DFT results

[r2SCAN+D3(BJ)] trigonal BSc₂ [P3̄m1, No. 164]: enthalpy of formation = -0.07 eV/atom
[PBEsol+DMFT] triclinic As₂Cd₂CuO₈ [P1̄, No. 2]: largest paramagnetic-state d-shell local moment at long times = 0.853 μ_B, largest instantaneous d-shell magnetic moment = 0.938 μ_B